Computed values

| Formula | Space group | System | Theory | Remark | Result |
|---|---|---|---|---|---|
| Cu2FeGaRh2O7 | R3m, rhombohedral | - | r2SCAN+U | the magnetic order is undecided | net magnetization 0.00 μB per atom |
| gallium ruthenium oxide (GaRuO4) | P-42_1m, tetragonal | - | SCAN | - | ρ_calc 6.31 g/cm³ |
| zinc scandium fluoride (Zn2ScF7) | P-1, triclinic | spin-paired calculation | DFT (r2SCAN) | - | ρ_calc 4.24 g/cm³; E_coh 4.54 eV per atom |
| NaFe2CrOF8 | Pnma | - | r2SCAN+U | - | ρ_calc 3.67 g/cm³; decomposition energy (negative if stable) 50 meV per atom |
| ThWN3 | Pnma | (101) surface | DFT (r2SCAN) | - | work function 2.20 eV |
| scandium tin nitride (Sc2Sn3N4) | P3m1, trigonal | spin-paired calculation | r2SCAN+rVV10 | - | heat of formation -0.96 eV per atom |
| Cu5In2Ga3S10 | I-4 | - | hybrid DFT (HSE06) | - | calculated Eg 1.75 eV |
| strontium tungsten germanide (SrW5Ge3) | P-1, triclinic | - | DFT (r2SCAN) | - | heat of formation -0.10 eV per atom |